r²SCAN predicts that a 180° ferroelectric domain wall lying in the (10-10) plane of wurtzite AlN (zigzag-type domain wall, IDB* configuration, strained biaxially by +3% transverse to the polar axis) (remark: not checked against measurements) has a wall energy of 210.9 mJ/m², a barrier for the whole wall to move one step of 389.6 mJ/m² and a change in polarization across the wall of 241.9 μC/cm².
PBEsol on r2SCAN+rVV10 geometries predicts that the 180° domain wall on (10-10) in wurtzite Zn0.917Ca0.083O (the zigzag inversion boundary IDB*, one random arrangement of 216 sites) (remark: not checked against measurements) has a wall energy of 129 mJ/m² and a mean barrier for the wall to move one step, held flat of 220 mJ/m².
r2SCAN on r2SCAN+rVV10 geometries gives a 180° ferroelectric domain wall lying in the (10-10) plane of wurtzite Al0.833Mg0.111Ta0.056N (IDB* boundary (zigzag), random-alloy model with 216 sites, one configuration only) (remark: not checked against measurements) a wall energy of 218 mJ/m² and a mean barrier for the wall to move one step, held flat of 373 mJ/m².
r²SCAN predicts that the 180° (100) wall between ferroelectric domains of Pca21 orthorhombic HfO2 (with the tetragonal pattern reversed and the polar layers in register, strained across the polar axis by +1.5% along a and 0% along b) (remark: not checked against measurements) has a wall energy of 322.7 mJ/m², a barrier for the whole wall to move one step (with oxygen crossing the cation plane) of 27.1 mJ/m² and a change in polarization across the wall (with oxygen crossing the cation plane) of 142.1 μC/cm².